DFT results

Calculations on diffusion of interstitial Ar in nickel silicide Ni2Si in Pnma (ground state Ar on a Si site with the Si kicked out, highest saddle point for migration along [010], Ar coordinated by 5 Ni and 3 Si, host Ni displaced from lattice sites) with DFT (r2SCAN) yield a vibrational energy ħω of Ar in the fixed host (lower of two modes across the path) of 26 meV and a vibrational energy ħω of Ar in the fixed host (higher of two modes across the path) of 40 meV. Calculations on the aqueous cleavage of the Sn-O bond of Sn(CH3)2(OH)-OSn(OH)2CH3 (a cluster model of a tin-oxo resist) by water (model with 3 extra explicit waters, bond hydrolysis in pure water) with r2SCAN-D4/SMD//B3LYP-D4 (remark: this method missed its lab check; the change with temperature is unreliable; rough, as its top isn't a saddle; the metal has fewer neighbors than in many solids, so may react far more easily than its film; the metal may hold too few waters; ωB97M-V's barriers on metals are below measured ones; forms with a further bridge, which can be much lower, were left out) yield a log10 of the Eyring rate per bond in s⁻¹ (80 °C, in pure water) of 8.8 and a log10 of the Eyring rate per bond in s⁻¹ (160 °C, in pure water) of 8.0. Calculations on boron interstitial close to the SiO2/Si3N4 interface (1.1 Å into the amorphous Si3N4 from interface 2, bonded to 1 N + 2 O at charge +3, bonded to 1 N + 1 O + 1 Si at charge -1) with DFT (r2SCAN) (remark: one site in one model; a metastable level in HSE06; includes a wider rearrangement of the stack; its rebonding leaves an atom further out short of a bond; the defect moves or rebonds away from this site; the same calculation in HSE06 missed its lab check) yield a transition level above valence band of amorphous Si3N4 (+3/+2) of 1.07 eV. Calculations on iPrOH adsorbed on fluorinated anatase TiO2(101), with 5.2 terminal F and 5.2 bridging F per nm² (coverage 0.86 per nm², intact) with r2SCAN+rVV10 yield a shortest bond from adsorbate O to surface Ti of 2.15 Å, a shortest hydrogen bond (O-H···F, from the adsorbate's H to the acceptor) of 1.84 Å, a largest change in C-O bond length on adsorption of 0.045 Å, a largest change in O-H bond length on adsorption of 0.013 Å and a largest change in C-H bond length on adsorption of -0.012 Å.